{"compound": "Ba4LaO5(100)", "space_group": "I4", "method": "DFT (r2SCAN)", "surface energy σ [J/m^2]": 0.52}
{"compound": "BeB38As38Te(10-10)", "space_group": "P3", "method": "DFT (r2SCAN)", "surface energy σ [J/m^2]": 1.65}
{"compound": "TaNb2B3O12", "space_group": "I4_1/amd", "method": "DFT (r2SCAN)", "magnetic moment per atom [Bohr magnetons per atom]": 0.00}
{"compound": "AgP3", "space_group": "I-42d", "system": "(114) surface", "method": "DFT (r2SCAN)", "remark": "may be polar", "surface energy σ [J/m^2]": 0.55}